DFT results

r2SCAN+rVV10 run on α-cristobalite SiO2(101) with 4.9 F per nm², etch step (*O)2SiF2 + CF3(g) → (*O)SiF2(CF3) + *O• (CF3• breaking the Si-O back bond, from the Si side; once the site has reacted with 1 HF), 1.63 nm² cell (remark: not checked against measurements) finished: energy of adsorption before reaction (negative = favourable) = -0.21 eV, reaction energy ΔEr (product relative to isolated reactants) = 2.18 eV
DD-r2SCAN run on beta-Si3N4, Mg_Si-Ti_Si pair, net spin 0 μB at charge -2 and 1 μB at charge -3 (remark: the pair isn't bound at some charges; such values missed their lab check) finished: relaxation energy in charge state -2, from the equilibrium geometry of charge state -3 = 0.79 eV, Huang-Rhys parameter for charge state -2, from the relaxed geometry of charge state -3 = 9.8, effective phonon frequency ħΩ for charge state -2 in the -2/-3 configuration coordinate diagram = 70 meV, relaxation energy in charge state -3, from the equilibrium geometry of charge state -2 = 0.77 eV, Huang-Rhys parameter for charge state -3, from the relaxed geometry of charge state -2 = 10, effective phonon frequency ħΩ for charge state -3 in the -2/-3 configuration coordinate diagram = 67 meV
r2SCAN+rVV10 run on hydroxylated monoclinic ZrO2(-111), with 2.3 terminal OH, 2.3 bridging OH and 2.3 H2O per nm², etch step *Zr + *OH + HF(g) + NH3(g) → *Zr-F + H2O(g) + NH3(g) (HF turning OH into H2O, with NH3 as the proton's relay), 1.33 nm² cell (remark: the saddle covers only a later part of the step) finished: zero-point correction to the activation barrier (from the start of the path) = -0.11 eV, ZPE(TS) − ZPE(separated reactants) = 0.12 eV
LAK on r2SCAN geometries run on heavily doped InGaZnO4 (R3m) in which 1.4×10²¹ antimony atoms per cm³ replace 11.1% of the gallium atoms, crystal with Ga and Zn in separate layers, periodic array of neutral dopants, at the undoped r2SCAN lattice, site symmetry m, no spin-orbit coupling (remark: not checked against measurements; another form is close in energy, and other methods may prefer it) finished: host-core-aligned shift of the valence band maximum (VBM) with doping = 0.001 eV, remaining spectral weight at the top of the valence band = 97 %, percentage contribution of antimony to the valence band maximum (VBM) = 0.1 %
LC-ωPBE-D3(BJ)/SMD//B3LYP-D4 run on Si-O bond cleavage in Si(OH)2F-OH by H3PO4 in aqueous solution, 3 further explicit waters, etchant at 1 mol/L, associative path (remark: this method missed its lab check) finished: relative free energy ΔG of the adduct IM1 at 25 °C (separated reactants taken as zero) = 21.0 kJ/mol
harmonic transition-state theory on optB88-vdW//rev-vdW-DF2 run on reaction SiH3N(CH3)2* → SiH2N(CH3)2* + H* on Si-terminated PtSi(011) (axes b < a < c) precovered with 6.3 Cl per nm², 1.58 nm² cell (remark: the same calculation in rev-vdW-DF2 missed its lab check on clean surfaces' barriers; may be too fast, as any rise to the separated fragments isn't counted) finished: log10 k_fwd (s⁻¹) at 200 °C = -0.4, log10 k_fwd (s⁻¹) at 300 °C = 1.4, log10 k_fwd (s⁻¹) at 400 °C = 2.7, log10 of the reactive sticking coefficient at 300 °C, neglecting site blocking by the layer = -11.1
LAK on r2SCAN geometries run on amorphous-phase Ga2O3, O atom (bonded to 3 Ga; 2.66 Å from the defect) at an O vacancy holding two H (charge 0; as two H on metals; the missing O was bonded to 3 Ga; nearest metals Ga at 1.7 Å, Ga at 2.1 Å, Ga at 2.9 Å, Ga at 3.2 Å and Ga at 3.5 Å) (remark: such values missed their lab check; a learned potential made the glass) finished: ¹⁷O QCC (C_Q) = 5.92 MHz
HSE06 run on vacant In site with 2 hydrogen atoms introduced, located close to where amorphous Al2O3 meets the (001) face of bixbyite In2O3, 3.7 Å into the bixbyite In2O3 from interface 1 (remark: one site in one model) finished: total spin magnetisation in charge state -1 = 0.00 Bohr magnetons